{"formula": "oxygen vacancy in a Ti₃AlC(001)/m-HfO₂(001)/Ti₃AlC(001) electrode stack", "case": "distance to the outermost electrode plane 4.3 Å, interface 2, in HfO₂ (monoclinic), coordination 4 Hf, sheet density 7.5×10¹³ cm⁻²", "xc": "r2SCAN", "remark": "one site in one model; not checked against measurements", "formation energy with the electron reservoir at the electrode Fermi level and O₂ molecules as the atomic reservoir [eV]": 6.57, "O scavenging energy, site to electrode interstitial (negative if favorable) [eV]": 2.41, "scavenging energy for moving this site's O into an existing C vacancy in the electrode (negative = favourable) [eV]": 0.94, "reaction energy for moving this site's oxygen atom to the nearer interface (negative = exothermic) [eV]": 1.18}
{"formula": "extra O atom at an interstitial site in a stack of amorphous Al₂O₃ between TiN(001) electrodes", "case": "electrode side of interface 1, 2.1 Å from the interface, 8.6×10¹³ /cm²", "xc": "r2SCAN", "remark": "one site in one model; the defect moves or rebonds away from this site; includes a wider rearrangement of the stack; not checked against measurements", "formation energy with the electron reservoir at the electrode Fermi level and O₂ molecules as the atomic reservoir [eV]": -0.37}
{"formula": "Ti on the Si sublattice in amorphous HfO₂/amorphous SiO₂ between TiN(001) electrodes with 1.7 excess O per square nanometre", "case": "2.8 Å from the electrode's outer plane at interface 2 (with the amorphous SiO2), at a site bonded to 4 O, 8.6×10¹³ per cm²", "xc": "HSE06", "remark": "one site in one model; a hybrid's energy for a metal is a doubtful reference; not checked against measurements", "formation energy at the electrode's Fermi level (against hcp Ti and Si) [eV]": -0.69}
{"formula": "Al on Ta's site in a stack of amorphous Ta2O5 between TiN(001) electrodes with 5.2 more O per nm²", "case": "2.8 Å from the electrode's outer plane at interface 1, at a site bonded to 1 N + 6 O, 8.6×10¹³ per cm²", "xc": "LAK", "remark": "one site in one model; includes a wider rearrangement of the stack; not checked against measurements", "formation energy at the electrode's Fermi level (against fcc Al and bcc Ta) [eV]": 0.82}
{"formula": "substitutional Al at the N site in an amorphous ZrO₂ stack between TiN(001) electrodes with 5.2 extra O/nm²", "case": "1.8 Å from the electrode's outer plane at interface 1, at a site bonded to 5 Ti, 8.6×10¹³ per cm²", "xc": "r2SCAN", "remark": "one site in one model; the defect moves or rebonds away from this site; includes another atom's leaving its site; includes a wider rearrangement of the stack; not checked against measurements", "formation energy at the electrode's Fermi level (against fcc Al and N2 molecules) [eV]": -1.08}
{"formula": "interstitial-type F defect in an electrode/dielectric/electrode stack of Ru(0001) and amorphous Al₂O₃", "case": "electrode side of interface 2, 3.5 Å from the interface, 10.5×10¹³ /cm²", "xc": "LAK", "remark": "one site in one model; not checked against measurements", "formation energy with the electron reservoir at the electrode Fermi level and F₂ molecules as the atomic reservoir [eV]": 2.41}
{"formula": "Nb_Hf in the TiN(001)/a-HfO₂/TiN(001) stack", "case": "2.1 Å from the terminating plane of the electrode at interface 1, local bonding 1 N + 5 O, density per area 8.6×10¹³ cm⁻²", "xc": "PBEsol", "remark": "one site in one model; not checked against measurements", "formation energy at the electrode's Fermi level (against bcc Nb and hcp Hf) [eV]": 2.45}